Simulation summary

PET-OMAD-S+D3(BJ) (machine-learned potential) predicts that In2 S1 Se2 (space group #9) (remark: without LO-TO splitting) has a maximum zone-center phonon frequency (no LO-TO splitting) of 339 cm-1.